HSE06 (relaxed in HSE06) gives oxygen vacancy in amorphous In–Zn–O (In:Zn = 1:1) (remark: a learned potential made the glass; not checked against measurements) a sample-to-sample standard deviation of the long-range migration barrier out of the deepest site, charge state +2 of 0.13 eV. DFT-r2SCAN gives interstitial H in amorphous In-Ga-Zn-O with an In:Ga:Zn atomic ratio of 1:1:4 (remark: a learned potential made the glass; the activation energy is too high, to judge by measurements) a sample-to-sample standard deviation of the long-range migration barrier out of the deepest site, charge state +1 of 0.08 eV. HSE06 (relaxed in HSE06) gives interstitial H in amorphous In-Ga-Sn-Zn oxide (In:Ga:Sn:Zn = 2:1:1:2) (remark: a learned potential made the glass; the activation energy is too high, to judge by measurements on In-Ga-Zn oxides) a sample-to-sample standard deviation of the long-range migration barrier out of the deepest site, charge state +1 of 0.19 eV. HISS predicts that interstitial H in amorphous In-Ga-Zn-O with an In:Ga:Zn atomic ratio of 2:2:1 (remark: a learned potential made the glass; the activation energy is too high, to judge by measurements) has a sample-to-sample standard deviation of the long-range migration barrier out of the deepest site, charge state +1 of 0.20 eV.